harmonic transition-state theory on rev-vdW-DF2 predicts that the reaction Ru(C6H6)(chd)* → Ru(cyclo[CCHCHCHCHCH])(chd)* + H* on Ru(0001) precovered with 7.5 O per nm² (1.59 nm² cell, chd: 1,3-cyclohexadiene) (remark: this method missed its lab check on clean surfaces' barriers; the barrier may be too high, as the path starts above the reactants' lowest state; any barrier to entering the layer is left out; may be too fast, as any rise to the separated fragments isn't counted) has a log10(s_r) at 300 °C, with s_r the reactive sticking coefficient without blocking by the layer of -0.1.